According to rev-vdW-DF2 with spin-orbit coupling, a vdW stack of 4 MoSe2 monolayers in AbA/BcB/AbA/BaB registry (site order: bottom to top, uppercase = anion) (remark: not checked against measurements) has a valence band maximum at the Γ point with respect to the top-surface vacuum level of -5.196 eV, a layer 1 contribution to the VBM (layers counted from the bottom) of 13 %, a layer 2 contribution to the VBM (layers counted from the bottom) of 50 %, a layer 3 contribution to the VBM (layers counted from the bottom) of 32 %, a layer 4 contribution to the VBM (layers counted from the bottom) of 5 % and a conduction band minimum at 0.56 of the way along Γ–K relative to the top vacuum level of -4.284 eV.
At the HSE06 on r2SCAN+rVV10 geometries level, bilayer SnSe2 stacked AbC AcB with one layer rotated in plane by 180° (with +2% biaxial strain applied, stacking notation starts at the bottom, capitals mark anions) (remark: not checked against measurements) shows a VBM energy at 0.33 of the Γ→M path referenced to the vacuum level above of -6.646 eV, a layer 1 contribution to the VBM (layers counted from the bottom) of 58 %, a layer 2 contribution to the VBM (layers counted from the bottom) of 42 %, a vacuum-aligned CBM at M (top-side vacuum reference) of -5.257 eV, a CBM weight on layer 1 from the bottom of 37 % and a CBM weight on layer 2 from the bottom of 63 %.
At the rev-vdW-DF2 with spin-orbit coupling level, a 4-layer stack of BN in Ab Bc Ab Ba stacking (site order: bottom to top, uppercase = anion) (remark: not checked against measurements) shows a vacuum-aligned VBM (upper-side vacuum as zero, at 0.95 of the Γ-to-K path) of -6.040 eV, a layer 1 contribution to the VBM (layers counted from the bottom) of 0.00 %, a layer 2 contribution to the VBM (layers counted from the bottom) of 0.00 %, a layer 3 contribution to the VBM (layers counted from the bottom) of 36 %, a layer 4 contribution to the VBM (layers counted from the bottom) of 63 % and a vacuum-aligned CBM at M (top-side vacuum reference) of -1.739 eV.
According to rev-vdW-DF2, bilayer PtS2 stacked AbC AcB with one layer rotated in plane by 180° (site order: bottom to top, uppercase = anion) (remark: not checked against measurements) has a VB edge position relative to E_vac on the upper side of -5.966 eV and an E_CBM − E_vac (top side) of -4.931 eV.
According to rev-vdW-DF2, monolayer H-MoTe2 on a polar monolayer of α-In2Se3-type Ga2S3 (1×1 on 1×1 cells, the polar layer strained to fit, the polar layer's dipole towards H-MoTe2, which lies on its fourfold side) (remark: not checked against measurements) has a VB edge position relative to E_vac on the upper side of -5.099 eV and an E_CBM − E_vac (top side) of -3.942 eV.
According to rev-vdW-DF2, a bilayer of WSSe (Se-W-S from the bottom) on MoSSe (S-Mo-Se from the bottom) in AbA CaC stacking (sites labeled bottom to top, uppercase for anions and lowercase for cations, strained to the same lattice parameter) (remark: not checked against measurements) has a VB edge position relative to E_vac on the upper side of -5.928 eV and an E_CBM − E_vac (top side) of -4.584 eV.
According to r2SCAN+rVV10, monolayer BN on a polar monolayer of α-In2Se3-type In2Te3 (√3×√3 on 1×1 cells, rotated by 30°, the polar layer strained to fit, the polar layer's dipole towards BN, which lies on its fourfold side) (remark: not checked against measurements) has a valence band maximum relative to the vacuum above (at 0.29 of the way from Γ to M in the supercell's folded zone) of -4.640 eV, a layer 1 contribution to the VBM (layers counted from the bottom) of 100 %, a layer 2 contribution to the VBM (layers counted from the bottom) of 0.00 %, a conduction band minimum relative to the vacuum above (at M in the supercell's folded zone) of -3.632 eV, a CBM weight on layer 1 from the bottom of 100 % and a CBM weight on layer 2 from the bottom of 0.00 %.
According to optB86b-vdW, a 4-layer stack of MoS2 in AbA CaC AcA CaC stacking (sites lettered from the bottom, anions in capitals) (remark: not checked against measurements) has a VB edge position relative to E_vac on the upper side of -5.531 eV and an E_CBM − E_vac (top side) of -4.517 eV.
According to r2SCAN, 1L-Ga2S3 (α-In2Se3 type) (-1% equibiaxial strain, relaxation seeded with a polar structure, top/bottom metal coordination 6/4) (remark: not checked against measurements) has a VB edge position relative to E_vac on the upper side of -7.091 eV and an E_CBM − E_vac (top side) of -4.922 eV.
According to LDA, a 5-layer stack of H-MoTe2 in AbA BcB CaC AbA BcB stacking (site order: bottom to top, uppercase = anion) (remark: not checked against measurements) has a VB edge position relative to E_vac on the upper side of -5.074 eV and an E_CBM − E_vac (top side) of -4.393 eV.
At the r2SCAN level, an SnS-type monolayer of GeSe (at -2% strain along the zigzag axis with the other axis held, relaxed from a polar start) (remark: not checked against measurements) shows a VB edge position relative to E_vac on the upper side of -5.064 eV and an E_CBM − E_vac (top side) of -3.407 eV.
According to LDA, a 4-layer stack of InSe in AbbA BccB AbbA BaaB stacking (site order: bottom to top, uppercase = anion) (remark: not checked against measurements) has a VB edge position relative to E_vac on the upper side of -5.553 eV and an E_CBM − E_vac (top side) of -4.871 eV.